First-principles data

| formula | symmetry | case | functional | remark | result |
|---|---|---|---|---|---|
| monoclinic Ga3Al2P4As | Cm | uniaxial strain ε = +2% along [001] | GLLB-SC | - | calculated E_g^dir 2.732 eV |
| orthorhombic K4ZnP2 | C222_1 | (001) in-plane biaxial strain of +1.5% | r2SCAN | - | CBM effective mass 0.27 m_0 |
| orthorhombic Mn2NiHgAl4 | Pmmm | - | LDA | - | net magnetization 0.58 Bohr magnetons per atom |
| hexagonal TaWCo6 | P-6m2 | (11-20) in-plane biaxial strain of +0.75% | PBEsol | - | atomic volume 11.4 Å³ per atom |
| trigonal InAl7N8 | P3m1 | +2% (10-10) biaxial strain, out-of-plane dimension fixed | PBEsol | - | mean nearest-neighbor separation 1.932 Å; d_min(In–first shell) 2.076 Å; maximum distance from In to its first-shell neighbors 2.232 Å |
| cubic Pb3WS6 | Fm-3m | - | LDA | - | calculated bandgap 0.00 eV |
| trigonal Ge2S3Se | P3m1 | in the Sn2S3Se lattice | PBE+D3(BJ) | - | minimum optical phonon frequency ω_min at the Γ point (imaginary modes negative) 12.25 cm^-1 |
| double perovskite cesium sodium yttrium fluoride | - | - | PBE0@PBE | - | calculated E_g^dir 9.822 eV |
| delafossite silver aluminum oxide | R-3m | - | PBE | - | static dielectric constant 10.7 |
| tetragonal Mg2SnZnO4 | I4mm | under 6 GPa pressure | r2SCAN | doubtful | directional harmonic mean hole mass ⟨1/m_h*⟩⁻¹ 1.481 m_0 |
| TiWCo3Al3 | R-3m | - | SCAN | - | net magnetization 0.58 Bohr magnetons per atom |
| rhombohedral elemental tin | R-3 | - | revTPSS | doubtful: it includes the strain energy of another functional's geometry | energy relative to the P63/mmc phase 8.45 meV atom⁻¹ |